Relaxed structures from a DFT study of Mg on Si's site at the perfect screw dislocation in SiC (F-43m)

They can include metastable forms and reference structures, such as a clean host or a free molecule. Learned potentials proposed many of the starting structures, and made any amorphous part.

The defect in the dipole's cell (C288MgSi287, charge -2), relaxed in r2SCAN:
576
Lattice="16.3671 -15.1168 1.5399 15.8743 15.1168 -1.5401 0 0 12.3218" pbc="T T T"
Si 23.148 7.872 -0.741
C 10.636 7.19 -0.577
C 21.353 7.285 -0.578
Si 10.641 5.308 -0.519
Si 12.419 7.83 -0.473
C 12.418 9.709 -0.458
Si 19.548 10.427 -0.461
C 14.234 4.707 -0.374
C 19.579 4.759 -0.408
Si 16.011 5.355 -0.362
C 15.997 7.243 -0.408
Si 17.777 7.89 -0.433
C 17.768 9.781 -0.402
Si 14.189 10.363 -0.381
Si 14.268 2.82 -0.255
Si 19.616 2.866 -0.267
C 14.178 12.246 -0.278
C 17.839 2.223 -0.201
Si 15.936 12.908 -0.237
Si 12.623 0.278 -0.024
Si 17.909 0.334 0.018
Si 31.369 0.304 -0.014
C 15.889 14.794 -0.044
C 10.926 -0.392 0.056
C 21.524 -0.282 0.129
Si 4.425 0.37 0.061
Si 23.315 0.339 0.178
C 19.779 -2.81 0.319
Si 10.878 -2.281 0.301
C 4.375 2.249 0.293
Si 27.688 2.76 0.321
Si 21.568 -2.166 0.397
C 25.932 2.097 0.43
C 9.127 -2.99 0.525
Si 6.147 2.871 0.501
C 23.397 -5.36 0.649
Si 9.093 -4.819 0.603
C 6.142 4.755 0.58
Si 24.053 5.346 0.705
C 24.059 7.24 0.742
C 7.281 -5.358 0.842
Si 25.2 -4.783 0.842
C 25.216 -2.931 0.834
Si 7.935 5.346 0.813
C 7.938 7.232 0.764
C 22.251 4.79 0.939
Si 9.729 7.842 0.917
Si 20.46 7.909 0.997
C 20.457 9.803 1.036
Si 26.986 -2.284 1.141
Si 5.422 -2.135 1.141
C 8.273 -0.461 1.123
C 9.807 2.145 1.08
Si 22.276 2.905 1.088
C 11.551 4.685 1.069
Si 13.332 5.327 1.138
Si 18.686 5.379 1.134
C 13.32 7.212 1.089
C 18.676 7.272 1.093
Si 15.099 7.859 1.13
Si 11.511 10.343 1.065
C 3.65 -2.796 1.195
Si 11.578 2.797 1.186
C 16.907 4.734 1.19
C 15.089 9.745 1.155
Si 16.863 10.396 1.163
C 15.167 2.191 1.325
C 20.504 2.241 1.276
Si 16.938 2.844 1.311
C 16.838 12.282 1.27
C 27.029 -0.421 1.364
Si 1.755 0.338 1.539
Si 9.95 0.267 1.469
Si 15.236 0.303 1.534
Si 28.733 0.259 1.496
C 13.477 -0.352 1.57
C 5.321 -0.254 1.571
C 18.801 -0.292 1.59
Si 20.6 0.343 1.615
C 15.421 -12.926 1.736
Si 17.178 -12.268 1.763
C 17.088 -2.837 1.779
Si 13.522 -2.238 1.756
Si 18.868 -2.177 1.808
C 24.361 -0.313 1.84
C 28.62 2.146 1.796
Si 3.475 2.876 1.836
C 17.155 -10.382 1.874
Si 13.57 -9.802 1.914
Si 18.928 -9.735 1.937
Si 15.342 -7.261 1.919
C 15.334 -5.374 1.885
Si 17.112 -4.722 1.887
C 11.755 -2.889 1.857
C 11.796 -10.45 1.981
C 13.565 -7.91 1.955
C 18.922 -7.852 1.965
C 20.698 -5.328 2.012
Si 11.763 -4.775 1.961
C 22.474 -2.81 2.014
Si 8.181 -2.249 2.011
Si 9.98 -7.289 2.124
Si 20.704 -7.208 2.06
C 9.983 -5.406 2.123
Si 22.49 -4.69 2.127
Si 7 0.447 2.104
C 7.054 2.31 2.095
Si 24.915 2.826 2.128
Si 24.26 -2.138 2.202
C 24.984 4.725 2.163
Si 23.151 7.878 2.338
C 26.095 -5.397 2.435
Si 6.375 -4.695 2.445
C 8.857 4.702 2.428
C 6.385 -2.791 2.537
Si 8.86 2.81 2.496
Si 21.359 5.394 2.523
C 10.632 7.214 2.501
C 21.356 7.285 2.504
C 23.167 2.421 2.575
Si 10.643 5.324 2.56
Si 12.417 7.841 2.607
Si 17.778 7.886 2.647
C 12.409 9.723 2.623
Si 19.547 10.42 2.619
C 27.874 -2.903 2.697
C 14.232 4.701 2.707
C 19.577 4.76 2.669
Si 16.01 5.35 2.718
C 15.998 7.239 2.672
C 17.768 9.775 2.678
Si 14.184 10.368 2.7
Si 2.727 -2.176 2.8
Si 29.633 -2.244 2.816
Si 25.976 0.257 2.821
C 12.484 2.159 2.792
Si 14.261 2.812 2.826
Si 19.601 2.865 2.795
C 14.163 12.251 2.804
Si 15.926 12.908 2.845
C 17.828 2.22 2.874
C 29.611 -0.361 3.016
C 2.634 -0.293 3.048
C 15.872 14.793 3.044
C 10.734 -0.376 3.141
C 16.131 -0.326 3.101
Si 12.54 0.277 3.058
Si 17.891 0.328 3.083
Si 31.348 0.301 3.071
Si 4.367 0.361 3.135
C 21.349 -0.334 3.195
C 18.079 -12.892 3.283
Si 14.502 -12.308 3.313
C 14.419 -2.869 3.311
Si 16.187 -2.212 3.284
C 14.477 -10.418 3.428
Si 16.249 -9.768 3.424
Si 14.438 -4.754 3.418
C 19.756 -2.837 3.404
Si 10.835 -2.253 3.381
C 4.373 2.251 3.375
Si 27.667 2.768 3.394
C 19.828 -10.358 3.485
C 16.24 -7.882 3.46
Si 12.666 -7.288 3.513
Si 18.018 -7.234 3.489
C 12.664 -5.402 3.485
C 18.005 -5.354 3.452
Si 19.787 -4.704 3.512
Si 21.533 -2.139 3.458
Mg 23.301 0.439 3.481
C 25.892 2.125 3.49
Si 10.887 -9.809 3.564
Si 21.607 -9.72 3.625
C 10.89 -7.921 3.617
C 21.606 -7.841 3.634
C 9.046 -2.819 3.601
Si 6.136 2.927 3.592
C 23.392 -5.341 3.728
Si 9.063 -4.745 3.68
C 6.138 4.787 3.668
Si 23.397 -7.225 3.786
Si 24.043 5.338 3.778
C 7.938 7.245 3.843
C 24.056 7.235 3.823
C 7.276 -5.342 3.924
Si 25.175 -4.705 3.905
C 25.167 -2.82 3.897
Si 7.94 5.358 3.893
Si 9.722 7.871 3.992
Si 22.246 2.904 4.113
C 11.546 4.676 4.146
C 22.238 4.794 4.053
Si 20.457 7.906 4.079
C 20.451 9.794 4.118
Si 11.498 10.369 4.14
Si 5.424 -2.158 4.219
Si 26.944 -2.234 4.208
C 9.789 2.118 4.182
Si 13.33 5.323 4.217
Si 18.685 5.377 4.214
C 13.32 7.21 4.165
C 18.675 7.268 4.174
Si 15.1 7.858 4.208
C 15.091 9.745 4.231
Si 16.866 10.396 4.24
C 3.65 -2.808 4.274
C 20.475 2.244 4.347
Si 11.57 2.782 4.272
C 16.908 4.732 4.271
C 16.842 12.284 4.346
C 26.916 -0.366 4.411
C 15.166 2.188 4.404
Si 16.936 2.842 4.39
C 13.474 -0.357 4.618
C 5.263 -0.29 4.628
Si 1.749 0.336 4.632
Si 15.228 0.3 4.595
Si 20.501 0.335 4.614
Si 28.66 0.271 4.564
Si 6.983 0.418 4.621
C 18.734 -0.299 4.683
Si 9.906 0.242 4.727
C 15.412 -12.929 4.817
Si 17.173 -12.272 4.844
Si 13.516 -2.243 4.824
C 11.749 -2.897 4.914
C 17.077 -2.842 4.864
Si 18.85 -2.183 4.88
C 28.599 2.156 4.872
Si 3.472 2.874 4.92
C 17.153 -10.385 4.954
Si 13.565 -9.803 4.994
Si 18.927 -9.737 5.018
C 13.562 -7.911 5.037
C 18.921 -7.854 5.046
Si 15.339 -7.264 5.001
C 15.33 -5.377 4.969
Si 11.76 -4.781 5.028
Si 17.107 -4.726 4.967
C 11.787 -10.447 5.059
Si 20.705 -7.211 5.141
C 20.696 -5.331 5.095
C 22.472 -2.809 5.107
Si 9.976 -7.293 5.184
C 9.979 -5.409 5.172
Si 22.484 -4.687 5.209
C 7.044 2.241 5.153
Si 24.932 2.786 5.188
C 24.955 4.691 5.247
Si 8.176 -2.301 5.268
Si 24.265 -2.19 5.406
C 24.344 -0.384 5.447
Si 23.148 7.871 5.42
C 26.077 -5.349 5.512
Si 6.365 -4.709 5.534
C 8.848 4.695 5.503
C 6.368 -2.819 5.639
C 8.267 -0.47 5.609
Si 8.841 2.802 5.573
Si 10.64 5.317 5.632
Si 21.35 5.41 5.608
C 10.633 7.205 5.565
C 21.351 7.291 5.591
C 23.127 2.256 5.653
Si 12.417 7.841 5.678
Si 17.78 7.888 5.728
C 12.411 9.725 5.689
Si 19.55 10.424 5.7
C 27.844 -2.868 5.774
C 14.237 4.704 5.787
C 19.575 4.762 5.755
Si 16.014 5.353 5.799
C 16.001 7.241 5.752
C 17.771 9.778 5.758
Si 14.186 10.369 5.772
Si 2.733 -2.172 5.878
Si 29.613 -2.233 5.895
C 12.504 2.161 5.873
Si 14.27 2.818 5.907
Si 19.597 2.868 5.873
C 14.168 12.254 5.87
Si 15.93 12.909 5.916
Si 25.97 0.254 6.013
C 17.824 2.221 5.962
C 29.554 -0.352 6.095
C 2.664 -0.288 6.131
Si 12.624 0.276 6.137
Si 31.316 0.302 6.15
C 15.873 14.794 6.105
C 10.928 -0.393 6.218
C 16.099 -0.326 6.19
C 21.346 -0.3 6.214
Si 17.855 0.331 6.167
Si 4.424 0.368 6.223
Si 23.049 0.444 6.341
C 18.074 -12.894 6.365
Si 14.49 -12.308 6.39
C 14.405 -2.867 6.393
Si 16.174 -2.212 6.366
C 14.474 -10.418 6.507
Si 16.248 -9.768 6.503
C 16.241 -7.881 6.54
C 18.009 -5.348 6.533
Si 14.43 -4.754 6.498
C 19.76 -2.819 6.487
Si 10.879 -2.283 6.462
Si 21.538 -2.156 6.539
C 4.374 2.247 6.454
Si 27.669 2.777 6.477
C 19.826 -10.359 6.567
Si 10.874 -9.817 6.644
Si 12.658 -7.289 6.593
Si 18.02 -7.232 6.569
C 12.653 -5.399 6.567
Si 19.791 -4.699 6.592
C 25.897 2.133 6.581
Si 21.605 -9.717 6.716
C 10.874 -7.918 6.696
C 21.605 -7.839 6.719
C 9.128 -2.991 6.687
Si 6.147 2.869 6.662
C 6.141 4.753 6.741
C 23.393 -5.341 6.816
Si 9.093 -4.82 6.764
Si 23.397 -7.227 6.87
Si 24.055 5.342 6.866
C 7.939 7.227 6.922
C 24.06 7.234 6.906
C 7.282 -5.359 7.005
Si 25.177 -4.717 7.03
Si 7.935 5.343 6.972
C 25.162 -2.821 7.084
C 22.25 4.798 7.119
Si 9.734 7.831 7.066
C 9.808 2.144 7.239
Si 22.251 2.936 7.219
C 11.551 4.684 7.221
C 13.32 7.213 7.241
Si 20.46 7.91 7.164
C 20.457 9.803 7.2
Si 11.514 10.347 7.217
Si 26.941 -2.239 7.324
Si 5.424 -2.137 7.3
C 8.275 -0.462 7.285
Si 11.579 2.796 7.344
Si 13.332 5.327 7.294
Si 18.688 5.38 7.3
C 18.677 7.271 7.258
Si 15.098 7.86 7.286
C 15.089 9.747 7.308
Si 16.864 10.396 7.319
C 3.652 -2.799 7.354
C 20.491 2.25 7.433
C 16.909 4.735 7.356
C 16.84 12.283 7.423
C 15.17 2.191 7.492
Si 16.941 2.845 7.479
C 26.864 -0.364 7.584
Si 9.952 0.266 7.629
C 13.476 -0.353 7.738
C 5.323 -0.256 7.73
Si 1.746 0.337 7.694
Si 15.232 0.304 7.705
Si 28.645 0.275 7.679
Si 20.482 0.352 7.699
C 18.743 -0.298 7.752
C 15.402 -12.928 7.895
Si 17.167 -12.272 7.923
C 17.078 -2.839 7.942
Si 13.52 -2.24 7.919
C 17.15 -10.385 8.034
C 15.331 -5.375 8.047
Si 17.108 -4.724 8.047
C 11.754 -2.891 8.019
Si 18.85 -2.182 7.965
C 28.6 2.161 7.957
Si 3.471 2.873 7.995
C 11.787 -10.442 8.139
Si 13.566 -9.8 8.073
Si 18.925 -9.736 8.098
C 13.562 -7.909 8.115
C 18.922 -7.85 8.127
Si 15.34 -7.262 8.08
Si 11.762 -4.777 8.122
Si 20.706 -7.206 8.223
C 20.702 -5.32 8.177
C 22.498 -2.788 8.209
Si 8.182 -2.25 8.173
Si 9.979 -7.292 8.284
C 9.983 -5.409 8.284
Si 22.496 -4.688 8.297
Si 7.001 0.444 8.265
C 7.054 2.307 8.255
Si 24.977 2.81 8.281
C 24.978 4.703 8.333
Si 23.153 7.875 8.502
C 26.106 -5.415 8.585
Si 6.375 -4.696 8.607
C 8.857 4.694 8.586
C 6.386 -2.792 8.698
Si 24.306 -2.239 8.677
Si 23.083 0.486 8.732
C 23.178 2.352 8.739
Si 8.86 2.805 8.655
Si 10.645 5.312 8.716
Si 21.365 5.391 8.703
C 10.639 7.192 8.652
C 21.359 7.28 8.673
C 27.881 -2.891 8.848
C 19.584 4.761 8.838
C 15.996 7.241 8.832
Si 12.419 7.833 8.761
Si 17.775 7.888 8.809
C 12.418 9.715 8.772
C 17.766 9.777 8.838
Si 19.545 10.422 8.781
C 14.23 4.703 8.867
Si 16.009 5.353 8.88
Si 14.19 10.367 8.854
Si 2.729 -2.176 8.956
Si 29.64 -2.236 8.968
C 12.484 2.16 8.953
C 17.844 2.224 9.048
Si 14.261 2.814 8.99
Si 19.616 2.872 8.972
C 14.178 12.251 8.953
Si 15.937 12.91 8.998
C 29.604 -0.353 9.162
C 2.635 -0.293 9.2
Si 12.54 0.278 9.223
Si 31.347 0.304 9.219
C 15.889 14.796 9.189
C 10.734 -0.376 9.304
C 16.143 -0.322 9.278
C 21.431 -0.252 9.277
Si 17.902 0.336 9.268
Si 26.076 0.265 9.27
Si 4.367 0.359 9.291
C 18.074 -12.894 9.44
Si 14.494 -12.307 9.472
C 14.421 -2.867 9.475
Si 10.836 -2.254 9.543
Si 16.189 -2.209 9.452
C 4.372 2.249 9.533
C 14.474 -10.415 9.587
C 19.825 -10.361 9.645
Si 16.249 -9.765 9.584
C 16.242 -7.877 9.62
C 12.664 -5.402 9.647
C 18.013 -5.341 9.612
Si 14.438 -4.753 9.58
C 19.771 -2.803 9.564
Si 21.552 -2.137 9.627
C 24.395 -0.463 9.614
Si 27.697 2.787 9.571
Si 10.89 -9.811 9.73
Si 12.666 -7.288 9.674
Si 18.021 -7.228 9.65
Si 19.796 -4.691 9.674
C 25.936 2.142 9.682
Si 21.605 -9.727 9.785
C 10.888 -7.925 9.779
C 21.604 -7.849 9.794
Si 9.063 -4.746 9.842
C 9.046 -2.82 9.763
Si 6.135 2.922 9.751
C 6.136 4.78 9.828
Si 23.397 -7.247 9.948
C 23.403 -5.368 9.894
Si 24.058 5.334 9.954
C 7.941 7.224 10.005
C 24.061 7.23 9.985
C 7.277 -5.344 10.086
Si 25.219 -4.826 10.102
C 25.26 -3.002 10.141
Si 7.939 5.344 10.054
C 22.265 4.758 10.216
Si 9.74 7.815 10.16
Si 20.455 7.908 10.241
C 9.787 2.116 10.343
Si 22.302 2.86 10.346
C 11.544 4.674 10.309
C 13.318 7.209 10.326
C 18.673 7.269 10.336
C 20.449 9.796 10.279
Si 11.522 10.327 10.306
C 3.649 -2.806 10.433
Si 27.007 -2.281 10.403
Si 5.423 -2.157 10.379
Si 11.568 2.782 10.434
C 16.907 4.735 10.433
Si 13.328 5.322 10.378
Si 18.685 5.379 10.38
Si 15.097 7.859 10.369
C 15.089 9.746 10.392
Si 16.864 10.398 10.401
C 20.521 2.252 10.527
C 16.843 12.286 10.507
C 15.17 2.192 10.567
Si 16.943 2.846 10.558
C 27.055 -0.403 10.671
C 13.479 -0.354 10.784
C 5.261 -0.29 10.787
C 18.831 -0.287 10.849
Si 1.759 0.339 10.784
Si 15.237 0.304 10.766
Si 28.742 0.27 10.762
Si 6.982 0.417 10.781
Si 20.619 0.374 10.818
Si 9.904 0.241 10.888
C 15.413 -12.926 10.973
Si 17.174 -12.271 11.002
C 17.093 -2.83 11.025
Si 13.519 -2.24 10.987
C 28.63 2.155 11.039
C 17.153 -10.384 11.114
C 15.336 -5.37 11.129
Si 17.115 -4.717 11.13
C 11.751 -2.895 11.076
Si 18.871 -2.173 11.053
Si 3.474 2.875 11.079
C 11.799 -10.435 11.226
Si 13.574 -9.795 11.157
Si 18.927 -9.737 11.178
C 13.567 -7.904 11.198
C 18.921 -7.853 11.206
Si 15.344 -7.257 11.162
Si 11.761 -4.78 11.19
Si 9.98 -7.293 11.348
Si 20.703 -7.216 11.301
C 9.981 -5.409 11.334
C 20.697 -5.334 11.253
C 22.488 -2.828 11.264
C 24.413 -0.501 11.257
C 7.043 2.24 11.314
Si 22.487 -4.712 11.367
Si 8.175 -2.301 11.429
Si 24.976 2.779 11.375
C 24.974 4.687 11.417
Si 24.322 -2.33 11.563
C 26.116 -5.443 11.684
Si 6.364 -4.708 11.694
Si 8.839 2.799 11.735
C 8.848 4.69 11.668
C 6.366 -2.819 11.8
C 8.266 -0.47 11.77
Si 21.358 5.4 11.767
C 27.901 -2.917 11.94
C 23.213 2.199 11.861
Si 2.733 -2.169 12.039
C 12.501 2.164 12.034
Si 29.653 -2.245 12.056
Si 26.015 0.18 12.222
C 29.646 -0.361 12.253
C 2.665 -0.285 12.291
C 16.133 -0.32 12.347
C 18.078 -12.892 12.522
Si 16.187 -2.206 12.529
Si 14.51 -12.303 12.554
C 14.413 -2.862 12.553
C 14.483 -10.414 12.669
C 19.826 -10.359 12.727
Si 16.253 -9.764 12.665
C 16.245 -7.877 12.701
Si 18.023 -7.228 12.731
C 12.657 -5.396 12.728
C 18.015 -5.343 12.693
Si 14.435 -4.75 12.66
Si 10.885 -9.814 12.814
Si 12.662 -7.285 12.756
Si 19.798 -4.695 12.753
Si 21.604 -9.72 12.875
C 10.88 -7.916 12.86
C 21.603 -7.844 12.878
Si 23.397 -7.24 13.028
